wurtzite gallium nitride, (Sn_Ga–V_Ga) defect complex, charge +1, spin 3/2, about Cs symmetry, nucleus: Ga with 4 N at 1.93 to 1.95 Å, 1.93 Å from the atom with the most spin, mean of 2 alike, the lower in isotropic coupling's size of 2 such by DD-PBE0 on HSE06 geometries (remark: the ground state is unsure) -> CQ(⁶⁹Ga) 11.0 MHz, net spin within the atom's Voronoi cell -0.004 electrons
beta-Ga2O3 (space group C2/m), C on O's site next to interstitial Li, charge 0, spin 1/2, on the O site with 4 Ga at a mean 2.01 Å, about C1 symmetry, nucleus: Ga with 5 O at 1.92 to 2.12 Å and 1 C at 2.23 Å, 2.23 Å from the atom with the most spin by PBEsol on HSE06 geometries (remark: this charge is never the stable one) -> CQ(⁶⁹Ga) -10.5 MHz, net spin within the atom's Voronoi cell 0.070 electrons